DFT (PBEsol) run on Au7Sb3 [P-1], neutral Au-on-Sb antisite (10-fold site), 30-atom cell finished: mean outward displacement of first-shell atoms from the defect site = -0.054 Å, largest displacement magnitude among host-lattice atoms = 0.071 Å
CAM-B3LYP run on Hf2ZrS4Se2 [P3m1, No. 156] finished: theoretical largest gap near EF = 3.869 eV, theoretical HOMO-LUMO gap = 3.869 eV